First-principles data

MgSi3 (Cmcm) by DFT-r2SCAN => net magnetization 0.00 μB/atom
Sr5ZnP4 (P1), NSP calculation by DFT-r2SCAN => ΔEf -1.09 eV atom⁻¹
MnFe4C3 (Cmcm) by DFT-r2SCAN => ΔEf 0.26 eV atom⁻¹
Co3Ni3C (P-3m1), (0001) surface by DFT-r2SCAN => specific surface energy 0.10 J/m2
NaCl-type tin(II) sulfide by r2SCAN+rVV10 => net magnetization 0.00 μB/atom
aluminum antimonate (AlSbO4) (Cmmm) by AFQMC on cohesion (against r2SCAN) => cohesive energy correction ΔE_coh from AFQMC 0.01 eV atom⁻¹
Zn2InAsN4 (I-4) by DFT-HSE06 => calculated smallest direct gap 2.17 eV
LuNbO3 (Ibca) by a learned potential, on a structure that the potential relaxed and DFT didn't => V_MLIP (MLIP-relaxed geometry, not DFT-relaxed) 13.06 Å^3/atom, MLIP formation energy (MLIP-relaxed structure, no DFT relaxation) -2.990 eV atom⁻¹, ΔE_MLIP vs. competing phases (MLIP-relaxed, not DFT-relaxed) 330 meV per atom
Si8B12P (P-1), no spin by DFT-r2SCAN => volume 12.5 Å^3/atom
lithium hexafluorotitanate (Li2TiF6) (P4_2/mnm) by derived from DFT (r2SCAN) => starting DFT (r2SCAN) gap for G0W0 5.11 eV
BaMoO3 (Pn-3) by DFT-r2SCAN => shear elastic modulus 64 GPa, Young's modulus 168 GPa [expt.: BaMoO3 (cubic perovskite, Pm-3m): shear modulus 94 GPa]
Y4AgGa3 (P-1) by DFT-r2SCAN (remark: the magnetic order is undecided) => site magnetic moment (max.) 0.12 Bohr magnetons, μ_0M_s 0.07 T, magnitude of the spin polarisation P at the Fermi energy 36 %
MgBO2F (P2_1/c) by DFT-r2SCAN => volume 8.7 Å^3/atom
AlNbMoO7 (P-3m1) by r2SCAN+rVV10 => net magnetization 0.00 μB/atom
WMo2O7 (Cc) by r2SCAN+rVV10 => net magnetization 0.00 μB/atom
Ti9PbSi2C6 (P6_3/mcm) by DFT-r2SCAN => shear strain at maximum shear stress 10 %, τ_ideal on (001) along [100] 9.9 GPa
wurtzite magnesium selenide (P6_3mc) by diffusion Monte Carlo on cohesion (with LDA's fixed nodes) => DMC cohesive energy 3.56 eV atom⁻¹ [expt.: MgSe (phase not stated): cohesive energy 662 kJ/mol (heats of formation)]
MoFe3Au3ZnSn (P4mm) by DFT-r2SCAN (remark: the magnetic order is undecided) => net magnetization 0.91 μB/atom
BaBe2N2 (I4/mcm) by the RPA on formation and cohesion (on r2SCAN's orbitals) => compound formation energy from RPA total energies -1.13 eV atom⁻¹, cohesive energy in the random-phase approximation 4.67 eV atom⁻¹
CaCu3Ni2W2O12 (Pn-3), transition: Néel by HSE06 fit to orders (remark: from a doubtful fit) => Curie-Weiss temperature from HSE06 energy mapping 6 K
Pd2HfO5 (P2/m) by DFT-r2SCAN => ΔEf -1.65 eV atom⁻¹
Cu3Fe3Sc5CrO15 (P31m) by r2SCAN+U => stabilization energy of the most stable spin configuration found, collinear or not, relative to the trial's own configuration 12.0 meV per magnetic atom, energy lowering due to spin noncollinearity with the structure frozen 13.9 meV per magnetic atom, stabilisation energy of non-collinear magnetic order with respect to the lowest-energy collinear order 12.0 meV per magnetic atom, stabilisation energy of non-coplanar magnetic order with respect to the lowest-energy planar or collinear order 0.0 meV per magnetic atom, stabilisation of the most favourable collinear or non-collinear magnetic structure with respect to FM 198 meV per magnetic atom
Pd2Au3 (P4/mmm) by DFT-r2SCAN => net magnetization 0.00 μB/atom
ZrRe4B5 (Cmcm) by DFT-r2SCAN => net magnetization 0.00 μB/atom